Calculated properties

FeMgO4Ti (space group P41, tetragonal) | r2SCAN+U | electron effective mass 4.60 m₀
NiRh2Sr2 (space group Cmce, orthorhombic) | r²SCAN | mean atoms-in-molecules (AIM) basin volume for Sr 19.3 Å³ | mean atoms-in-molecules (AIM) basin volume for Ni 20.0 Å³ | mean atoms-in-molecules (AIM) basin volume for Rh 25.4 Å³
Ge2Mo3SiTi3 (space group P-62m, hexagonal) | r²SCAN | rigidity modulus 81.2 GPa | Young's modulus 212 GPa | Poisson's ratio ν 0.31 | mass per unit volume 7.24 g/cc | bulk modulus of elasticity 184 GPa | A^U 0.04
AsBeKO4 (space group I-4, tetragonal) | r²SCAN | zz component of the O electric-field-gradient tensor in its principal axis system 13.5 ×10²¹ V/m² | η of the EFG at O 0.07 | magnitude of the O quadrupole coupling constant 8.33 MHz | maximum oxygen nuclear quadrupole resonance (NQR) frequency 2.50 MHz